First-principles data

GaInBa6O10 [I-42m, no. 121], -1.5% isotropic strain within the (001) plane by PBEsol -> density of states within about 0.4 eV of the Fermi level 1.021 states/eV per atom, energy relative to the unstrained cell 2.486 meV/atom, mean in-plane stress, positive in tension -1.698 GPa
Zr3TiTa4Si4 [Amm2] by r²SCAN+SOC -> density of states within about 0.4 eV of the Fermi level 0.501 states/eV per atom